| Formula | Symmetry | Case | Theory | Remark | Result |
|---|---|---|---|---|---|
| α-Al₂O₃ | - | Zr replacing Al (Zr_{Al}), total magnetization (μB): 1 for q = 0, 2 for q = -1 | r²SCAN | this method missed its lab check | (0/1-) level relative to the valence band maximum 6.55 eV; (0/1-) level's depth below the conduction band minimum 0.60 eV |
| Co on Mo's site beside a vacancy of Se in free-standing monolayer 2H-MoSe2 | - | - | HSE06 | a charge is only barely stable; such values missed their lab check | (1-/2-) level relative to the valence band maximum 1.93 eV; (1-/2-) level's depth below the conduction band minimum 0.05 eV; defect level ε(-1/-2) with respect to the vacuum level -3.80 eV |
| wurtzite AlN | - | C replacing Al (C_{Al}), total magnetization (μB): 1 for q = +2, 0 for q = +1 | HSE06 | - | (2+/1+) level relative to the valence band maximum 0.32 eV; (2+/1+) level's depth below the conduction band minimum 5.27 eV |
| cristobalite-like GeSe₂ | No. 122 | Ru replacing Ge (Ru_{Ge}) | DD-RSH-CAM | less sure for a partly filled d or f shell; a lower state may be missing | (0/1-) level relative to the valence band maximum 1.54 eV; (0/1-) level's depth below the conduction band minimum 1.31 eV; (1-/3-) level relative to the valence band maximum 2.39 eV; (1-/3-) level's depth below the conduction band minimum 0.46 eV |
| zincite (ZnO) | - | defect pair of Ag replacing Zn and Sn replacing Zn (Ag_{Zn}–Sn_{Zn}), ground-state configuration in each charge state | r²SCAN | one charge would lose its carrier to a band; not checked against measurements | (2+/1+) level relative to the valence band maximum -0.16 eV; shift per unit pressure of the (+2/+1) defect level measured from the valence band edge, ET − EV -11 meV/GPa; pressure coefficient of EC − ε(+2/+1) 21 meV/GPa |
| rhombohedral Bi2Te3 | R-3m | interstitial Ta | DD-RSH-CAM | a lower state may be missing; spin-orbit coupling matters here, and is left out; less sure for a partly filled d or f shell; a charge may not be stable; this method missed its lab check | (4+/3+) level relative to the valence band maximum 0.13 eV; (4+/3+) level's depth below the conduction band minimum 0.56 eV; (3+/2+) level relative to the valence band maximum 0.45 eV; (3+/2+) level's depth below the conduction band minimum 0.24 eV; (2+/1+) level relative to the valence band maximum 0.68 eV; (2+/1+) level's depth below the conduction band minimum 0.02 eV |
| monoclinic HfO₂ | - | defect pair of Lu replacing Hf and an O-site vacancy (Lu_{Hf}–V_{O}), O site with Hf coordination number 3 and average bond distance 2.08 Å, supercell moment 1 μB for charge 0, 0 μB for charge -1 | r²SCAN | this method missed its lab check | (0/1-) level relative to the valence band maximum 3.79 eV; (0/1-) level's depth below the conduction band minimum 0.80 eV |
| cubic BN | - | interstitial Ta (Taᵢ) | G₀W₀@r²SCAN + r²SCAN relaxation energies | a lower state may be missing; not converged with the cell's size; spin-orbit coupling matters here, and is left out; less sure for a partly filled d or f shell; an unsure finite-size correction; the host's gap may be too narrow; the guest may have taken a host atom's site; not checked against measurements | (3+/1+) level relative to the valence band maximum 2.14 eV |
| alpha-BeO | - | Nb replacing Be (Nb_{Be}) | HSE06 | less sure for a partly filled d or f shell; the host's gap may be too narrow | (3+/2+) level relative to the valence band maximum 2.47 eV; (3+/2+) level's depth below the conduction band minimum 7.10 eV; (2+/1+) level relative to the valence band maximum 3.66 eV; (2+/1+) level's depth below the conduction band minimum 5.91 eV; (1+/0) level relative to the valence band maximum 6.35 eV; (1+/0) level's depth below the conduction band minimum 3.21 eV |
| 4H-SiC | - | defect pair of Mg replacing Si and interstitial F (Mg_{Si}–Fᵢ), ground-state configuration in each charge state | HSE06 | not checked against measurements | (0/1-) level relative to the valence band maximum 1.16 eV; shift per unit pressure of the (0/-1) defect level measured from the valence band edge, ET − EV 4 meV/GPa; pressure coefficient of EC − ε(0/-1) -2 meV/GPa |
| excess Ir atom in non-crystalline ZnSnO₃ | - | mean of per-cell minimum-energy sites | r²SCAN | not checked against measurements; a learned potential made the glass; charge or spin leaves the guest in some cells; a charge between them is left out, as it didn't stay on the guest; inside a band | (3+/1-) level relative to the valence band maximum 1.38 eV |
| hafnium zirconium oxide HfZrO₄ | No. 7 | defect pair of Ga replacing Hf and Y replacing Zr (Ga_{Hf}–Y_{Zr}), atomically ordered alloy, global-minimum geometry for each charge state q | r²SCAN | the pair may not be bound; its two charges lie on unlike sites or axes; not checked against measurements | (0/2-) level relative to the valence band maximum 0.53 eV; shift per unit pressure of the (0/-2) defect level measured from the valence band edge, ET − EV -6 meV/GPa; pressure coefficient of EC − ε(0/-2) 19 meV/GPa |
| alpha-quartz SiO₂ | No. 154 | defect pair of Al replacing Si and As replacing Si (Al_{Si}–As_{Si}), total magnetization (μB): 1 for q = -1, 0 for q = -2 | HISS | one charge is never the lowest (negative U); the pair isn't bound at some charges; this method missed its lab check | (1-/2-) level relative to the valence band maximum 6.17 eV; (1-/2-) level's depth below the conduction band minimum 2.80 eV |
| Si on W's site beside a vacancy of S in free-standing monolayer 2H-WS2 | - | - | rev-vdW-DF2 | such values missed their lab check | (1+/0) level relative to the valence band maximum 0.04 eV; (1+/0) level's depth below the conduction band minimum 1.83 eV; defect level ε(+1/0) with respect to the vacuum level -5.89 eV; (0/1-) level relative to the valence band maximum 1.35 eV; (0/1-) level's depth below the conduction band minimum 0.51 eV; defect level ε(0/-1) with respect to the vacuum level -4.58 eV |
| zinc blende SiGe | - | defect pair of C replacing Si and a Ge-site vacancy (C_{Si}–V_{Ge}), atomically ordered alloy, net magnetization 0 μB/cell (q = 0), 1 μB/cell (q = -1) | r²SCAN | the same atoms are lower as another defect; the spin is unsure; may be a broken-symmetry spin state; this method missed its lab check | (0/1-) level relative to the valence band maximum 0.25 eV; (0/1-) level's depth below the conduction band minimum 0.52 eV |
| β-Si3N4 | P63/m | Ge on Si's site next to Ge on Si's site, net spin 1 μB at charge -1 and 0 μB at charge -2, in a metastable form at charge -2 | HISS | one charge is never the lowest (negative U); this method missed its lab check | (1-/2-) level relative to the valence band maximum 5.84 eV; (1-/2-) level's depth below the conduction band minimum 0.78 eV |
| ferroelectric LiTaO₃ | No. 161 | Fe replacing Li (Fe_{Li}) | DD-RSH-CAM | less sure for a partly filled d or f shell; this method missed its lab check | (2+/1+) level relative to the valence band maximum 4.25 eV; (2+/1+) level's depth below the conduction band minimum 2.29 eV |
| single-atom Al adsorbate on free-standing puckered GeSe monolayer | - | - | r²SCAN+rVV10 with spin–orbit coupling | the same atoms are lower as another defect; such values missed their lab check | (1+/0) level relative to the valence band maximum 0.86 eV; (1+/0) level's depth below the conduction band minimum 0.71 eV; defect level ε(+1/0) with respect to the vacuum level -4.11 eV; (0/1-) level relative to the valence band maximum 1.03 eV; (0/1-) level's depth below the conduction band minimum 0.53 eV; defect level ε(0/-1) with respect to the vacuum level -3.94 eV |
| yttrium aluminum garnet (Y₃Al₅O₁₂) | - | Cr replacing Al (Cr_{Al}), Wyckoff 16a site, 6-fold coordinated by O, mean neighbour distance 1.92 Å | r²SCAN with HSE06 band edges | less sure for a partly filled d or f shell; the host's gap may be too narrow; this method missed its lab check | (2+/1+) level relative to the valence band maximum 0.91 eV; (2+/1+) level's depth below the conduction band minimum 5.34 eV; (1+/0) level relative to the valence band maximum 2.05 eV; (1+/0) level's depth below the conduction band minimum 4.20 eV |
| substrate-free 1L-GaS with one adsorbed Pt atom | - | - | HSE06 | such values missed their lab check | (0/1-) level relative to the valence band maximum 2.72 eV; (0/1-) level's depth below the conduction band minimum 0.52 eV; defect level ε(0/-1) with respect to the vacuum level -4.05 eV |
| Al₄Sb₃As | No. 215 | interstitial Zn (Znᵢ), atomically ordered alloy | G₀W₀@r²SCAN + r²SCAN+rVV10 relaxation energies | a lower state may be missing; spin-orbit coupling matters here, and is left out; not converged with the cell's size; not checked against measurements | (1+/0) level relative to the valence band maximum 0.87 eV |
| β-Ga₂O₃ | No. 12 | defect pair of Ti replacing Ga and an O-site vacancy (Ti_{Ga}–V_{O}), CN(Ga site) = 6 O at 2.00 Å on average, CN(O site) = 4 Ga at 2.01 Å on average, total moment 0 μ_B in the +3 charge state and 1 μ_B in the +2 charge state | r²SCAN | one charge is never the lowest (negative U); the pair isn't bound at some charges; this method missed its lab check | (3+/2+) level relative to the valence band maximum 2.31 eV; (3+/2+) level's depth below the conduction band minimum 0.71 eV |